| Crystal | Case | Functional | Remark | Result |
|---|---|---|---|---|
| amorphous InGaZnO4 | O atom (bonded to 1 In, 1 Ga and 1 Zn; to 2 In, 1 Ga and 1 Zn without the defect; 2.68 Å from the defect) at interstitial H (charge -1; as a hydroxyl; nearest metals In at 2.5 Å, Ga at 2.6 Å, Ga at 2.7 Å, In at 2.8 Å and Ga at 2.9 Å) | DFT (r2SCAN) | such values missed their lab check; a learned potential made the glass; metals trap two of the electrons, and in HSE06 such forms are almost never as stable as charge +1 | quadrupole coupling C_Q of ¹⁷O 3.68 MHz; field-gradient asymmetry η 0.68 |
| freestanding ZrO2 membrane with (100) faces and 6 cation layers, derived from the polar oIII polymorph (Pca2_1) | polar axis c, 1×2 cell, bare, doped with 1 Ge for Zr per 51 Å² cell, dopants in the outermost cation layer | one-shot HSE06 on r2SCAN+rVV10 orbitals and geometries | the same calculation in r2SCAN+rVV10 missed its lab check; includes the doped film's leaving its phase with the dopants in the middle | segregation energy from the film's middle (negative if favorable) -0.372 eV per Ge |
| Si(111) with hydrogen termination | reaction SiHCl3(g) + H* → SiHCl2* + HCl(g) (exchange with a surface group; the two bonds swap partners) at a surface Si atom, 1.15 nm² supercell | r2SCAN+rVV10 | - | length of the new Si-Si bond in the product 2.34 Å |
| (3-aminopropyl)triethoxysilane adsorbed on dried amorphous SiO2, with strained, exposed Si and 1.4 free OH per nm² | adsorbed without dissociation, 0.69/nm² | HSE06-D3//r2SCAN+rVV10 | the same calculation in r2SCAN+rVV10 missed its lab check; one small patch, and a learned potential made the glass; the surface is metastable, as it has a lower form | adsorption energy (negative if bound) -2.74 eV |
| an isolated pair of neutral Be and Cs atoms | lowest electronic state found, relative to the separate atoms | scalar-relativistic CCSD(T) | not checked against measurements | interaction energy (1.5 Å apart) 11.47 eV; interaction energy (1.6 Å apart) 8.527 eV; interaction energy (1.8 Å apart) 5.185 eV; interaction energy (2 Å apart) 3.357 eV; interaction energy (2.2 Å apart) 2.149 eV; interaction energy (2.4 Å apart) 1.349 eV |
| K adatom on free-standing 1L 1H-WSe2 with one top-face Se atom exchanged for O | - | HSE06+rVV10 on r2SCAN+rVV10 geometries | not checked against measurements | barrier to pass through the sheet from where it lands (from above) 7.81 eV; barrier to pass through the sheet from where it lands (from below) 7.21 eV |
| Co solute at a Σ17 [001](410) symmetric tilt GB in fcc Cu | one Cu atom replaced by solute per 0.79 nm² of GB, 3.2 Å from the boundary plane | DFT (r2SCAN) | this method missed its lab check | segregation energy from a substitutional site in bulk Cu (negative if bound) 0.00 eV |
| electron-impact fragmentation of CoCl3 gas into the cation CoCl2⁺ and the atomic anion Cl⁻ | - | ωB97M-V//ωB97X-D3(BJ) | not checked against measurements | thermochemical threshold energy at 0 K 8.84 eV |
| adsorbed SiF2(CH3)2 on Ru(0001) | - | detailed balance with unit sticking on rev-vdW-DF2 | this method missed its lab check on binding energies | log10 of the desorption rate constant in s⁻¹ (200 °C) 12.0; log10 of the desorption rate constant in s⁻¹ (300 °C) 12.6; log10 of the desorption rate constant in s⁻¹ (400 °C) 13.0 |
| gaseous TeS | name: tellurium monosulfide | ωB97M-V without VV10//ωB97X-D3(BJ) | - | dipole moment 1.71 D |
| the reaction TiBr2* + H* → TiBr* + HBr* on Al-terminated Al3Ti(110) | - | harmonic transition-state theory on rev-vdW-DF2 | this method missed its lab check on barriers; the program warned about an electronic state | log10 of the backward rate constant in s⁻¹ (300 °C, per site at unit coverages) 10.7 |
| hydroxylated (001) surface of monoclinic ZrO2, bearing 7.5 bridging OH groups per square nanometre | reaction O-H* + ZrCp(NMe2)3 → O-Zr(C5H5)(NMe2)2* + HNMe2 (first ligand exchange), 1.07 nm² surface cell | r2SCAN+rVV10 | - | H-N distance at the transition state (a bond that the reaction forms) 1.31 Å; Zr-O distance at the transition state (a bond that the reaction forms) 2.13 Å; O-H distance at the transition state (a bond that the reaction breaks) 1.20 Å; Zr-N distance at the transition state (a bond that the reaction breaks) 2.24 Å; lower bound on the transition state's imaginary frequency 840 cm-1 |
| amorphous In-Ga oxide (In:Ga = 1:1) | In atom (bonded to 6 O at 2.13 to 2.58 Å), defect-free, quenched sample 2 | LAK on r2SCAN geometries | such values missed their lab check, which had only other elements; a learned potential made the glass | quadrupole coupling C_Q of ¹¹⁵In -170 MHz |
| fluorite-structured CoSi2(111)-Si surface with 1 Ru adatom/cell | (Co) subsurface layer 0.77 Å below the top layer as cut, in-plane cell area 147 Å² | DFT (r2SCAN) | - | mean Co-Ru bond length between added atoms and the substrate 2.58 Å; mean Si-Ru bond length between added atoms and the substrate 2.34 Å |
| homogeneous gas reaction MoO2Cl2 + H2O → MoO(OH)2Cl2 (addition route) | - | transition-state theory with Eckart tunneling on ωB97M-V//ωB97X-D3(BJ) | not checked against measurements; may be far slower at low pressure | log10 of the reaction probability per collision (100 °C, high-pressure limit) -15.0; log10 of the reaction probability per collision (200 °C, high-pressure limit) -12.9; log10 of the reaction probability per collision (300 °C, high-pressure limit) -11.5; log10 of the reaction probability per collision (400 °C, high-pressure limit) -10.5 |
| CH3 adsorbed on Si-terminated ZrSi2(021) (axes c < a < b) | - | detailed balance with unit sticking on RPBE//rev-vdW-DF2 | the same calculation in rev-vdW-DF2 missed its lab check on binding energies | log10 of the desorption rate constant in s⁻¹ (200 °C) -6.7; log10 of the desorption rate constant in s⁻¹ (300 °C) -2.7; log10 of the desorption rate constant in s⁻¹ (400 °C) 0.1 |